{"compound": "simple cubic silicon", "system": "+1.5% equibiaxial strain in (001)", "method": "PET-MAD-S 1.6 (machine-learned potential)", "energy relative to the unstrained cell [meV/atom]": 5.659, "mean in-plane stress, positive in tension [GPa]": 3.694}
{"compound": "Cd5HgS3Te3", "space_group": "Cm", "system": "-0.8% equibiaxial strain in (001)", "method": "PET-MAD-S 1.6 (machine-learned potential)", "energy relative to the unstrained cell [meV/atom]": 0.793, "mean in-plane stress, positive in tension [GPa]": -0.504}
{"compound": "RbKCu4Cl4I2", "space_group": "Pm", "system": "+1.5% equibiaxial strain in (100)", "method": "r2SCAN meta-GGA", "energy relative to the unstrained cell [meV/atom]": 0.558, "mean in-plane stress, positive in tension [GPa]": 0.285}
{"compound": "hexagonal InGaO3", "space_group": "P63/mmc", "system": "+2.25% shear strain between [11-20] and [0001]", "method": "r2SCAN meta-GGA", "energy relative to the unstrained cell [meV/atom]": 1.824, "shear stress [GPa]": 2.251}
{"compound": "ZrPtS4", "space_group": "P2/m", "system": "+2% equibiaxial strain in (100)", "method": "MACE-MPA-0+D3(BJ) (machine-learned potential)", "energy relative to the unstrained cell [meV/atom]": 6.404, "mean in-plane stress, positive in tension [GPa]": 2.465}
{"compound": "Pt2Ag5Au5", "space_group": "Pmmm", "system": "+2% [010] uniaxial strain, lateral dimensions fixed", "method": "EAM (force field)", "energy relative to the unstrained cell [meV/atom]": 3.358, "uniaxial stress, positive in tension [GPa]": 3.161}
{"compound": "Au", "space_group": "Fm-3m", "system": "-1.2% uniaxial strain along [110]", "method": "EAM (force field)", "energy relative to the unstrained cell [meV/atom]": 0.628, "uniaxial stress, positive in tension [GPa]": -1.013}
{"compound": "Ag5PO4F2", "space_group": "Amm2", "system": "+3% uniaxial strain along [100]", "method": "SevenNet-l3i5+D3(BJ) (machine-learned potential)", "energy relative to the unstrained cell [meV/atom]": 1.741, "uniaxial stress, positive in tension [GPa]": 1.290}
{"compound": "WRh2Al", "space_group": "P4/mmm", "system": "+1% biaxial strain in the (100) plane", "method": "SCAN", "remark": "doubtful: the differences between the cells may be largely numerical noise or rounding", "energy relative to the unstrained cell [meV/atom]": 5.871}
{"compound": "TaNb2Mo2W6", "space_group": "Cm", "system": "-3% biaxial strain in (100), no Poisson relaxation", "method": "SevenNet-0 (machine-learned potential)", "energy relative to the unstrained cell [meV/atom]": 57.09, "mean in-plane stress, positive in tension [GPa]": -19.69}
{"compound": "Pt6GeSi2", "space_group": "Fmmm", "system": "+1.6% biaxial strain in the (001) plane, other dimensions held", "method": "PET-OMAD-S (machine-learned potential)", "energy relative to the unstrained cell [meV/atom]": 11.07, "mean in-plane stress, positive in tension [GPa]": 6.847}
{"compound": "Cr3Ge", "space_group": "Pm-3n", "system": "-4.5% equibiaxial strain in (111)", "method": "PET-OMAD-S (machine-learned potential)", "energy relative to the unstrained cell [meV/atom]": 72.20, "mean in-plane stress, positive in tension [GPa]": -24.14}
{"compound": "PtN2", "space_group": "Pa-3", "system": "+0.8% biaxial strain in the (001) plane", "method": "DFT (PBEsol)", "energy relative to the unstrained cell [meV/atom]": 2.778, "mean in-plane stress, positive in tension [GPa]": 6.588}
{"compound": "VSe (vanadium monoselenide)", "space_group": "Cmcm", "system": "+3% [010] uniaxial strain, lateral dimensions fixed", "method": "MACE-MPA-0 (machine-learned potential)", "remark": "doubtful: it relaxed to a cell whose proportions differ from the given one's by over 8%", "energy relative to the unstrained cell [meV/atom]": 4.176, "uniaxial stress, positive in tension [GPa]": 2.481}
{"compound": "TaNb2VN4", "space_group": "Pmm2", "system": "+3% biaxial strain in (001), no Poisson relaxation", "method": "PET-OMAD-S+D3(BJ) (machine-learned potential)", "energy relative to the unstrained cell [meV/atom]": 42.51, "mean in-plane stress, positive in tension [GPa]": 21.59}
{"compound": "hcp Al", "space_group": "P63/mmc", "system": "+1.6% uniaxial strain along [0001], other dimensions held", "method": "DFT-LDA", "remark": "doubtful: the k-mesh, or the interpolation on it, may be too coarse", "energy relative to the unstrained cell [meV/atom]": 2.497, "uniaxial stress, positive in tension [GPa]": 2.678}
{"compound": "Y3NiZn2Al3", "space_group": "P-62m", "system": "-1% uniaxial strain along [0001]", "method": "MACE-MPA-0 (machine-learned potential)", "energy relative to the unstrained cell [meV/atom]": 0.453, "uniaxial stress, positive in tension [GPa]": -0.715}
{"compound": "In3Ga5Sb5As3", "space_group": "Pmm2", "system": "+1% biaxial strain in the (100) plane", "method": "vdW-DF2", "energy relative to the unstrained cell [meV/atom]": 1.438, "mean in-plane stress, positive in tension [GPa]": 0.731}
{"compound": "spinel silicon nitride", "system": "+3% equibiaxial strain in (111)", "method": "GFN1-xTB (tight binding)", "energy relative to the unstrained cell [meV/atom]": 27.52, "mean in-plane stress, positive in tension [GPa]": 15.45}
{"compound": "NiAgGa4", "space_group": "P4/mmm", "system": "under uniaxial strain of -3% in the [001] direction", "method": "BEEF-vdW", "remark": "doubtful", "energy relative to the unstrained cell [meV/atom]": 2.443}
{"compound": "BaMgCu", "space_group": "P4/nmm", "system": "+2% equibiaxial strain in (001)", "method": "PET-OMAD-S (machine-learned potential)", "energy relative to the unstrained cell [meV/atom]": -10.43, "mean in-plane stress, positive in tension [GPa]": -0.324}
{"compound": "Cu2GeSSe2", "space_group": "Cmc21", "system": "+1.12% shear strain between [100] and [010]", "method": "PET-MAD-S 1.6 (machine-learned potential)", "energy relative to the unstrained cell [meV/atom]": 0.218, "shear stress [GPa]": 0.308}
{"compound": "Al4CO4 (aluminum tetraoxycarbide)", "space_group": "Cmc21", "system": "+1.5% [001] uniaxial strain, lateral dimensions fixed", "method": "DFT (PBEsol)", "energy relative to the unstrained cell [meV/atom]": 1.615, "uniaxial stress, positive in tension [GPa]": 3.019}
{"compound": "PbSb2O6", "space_group": "P-31m", "system": "+0.75% uniaxial strain along [1-100]", "method": "SevenNet-l3i5 (machine-learned potential)", "energy relative to the unstrained cell [meV/atom]": 0.365, "uniaxial stress, positive in tension [GPa]": 1.025}